{"formula": "cubic ZrZn3", "sg": "#221", "xc": "PET-OMat-S (machine-learned potential)", "remark": "without LO-TO splitting", "highest zone-center phonon frequency [cm-1]": 210}